Simulation summary

4H-silicon carbide [#186], N substitutional on C next to a S substitutional on C, 4H polytype, charge 0, spin 1/2, on the hexagonal site of C and the quasi-cubic site of C, about Cs symmetry, nucleus: C with 4 Si at 1.84 to 1.89 Å, 1.84 Å from the atom with the most spin
functional: DD-PBE0 on HSE06 geometries
remark: probably depends on the cell's size; rough, as it's sensitive to the k-mesh
isotropic HFCC for ¹³C: 47.3 MHz
axial component b of the carbon-13 hyperfine tensor (A∥ = a + 2b): 1.13 MHz

diamond (carbon), substitutional B impurity next to a substitutional S impurity, charge 0, spin 1/2, about Cs symmetry, nucleus: C with 4 C at 1.52 to 1.55 Å, 3.92 Å from the atom with the most spin, mean of 2 alike
functional: HSE06
isotropic HFCC for ¹³C: 25.3 MHz
axial component b of the carbon-13 hyperfine tensor (A∥ = a + 2b): 1.47 MHz
site spin magnetisation (Voronoi-cell integration): 0.016 electrons
s-orbital spin population in the atom's PAW sphere: 0.003 electrons
spin-up minus spin-down p occupation in the atom's PAW sphere: 0.006 electrons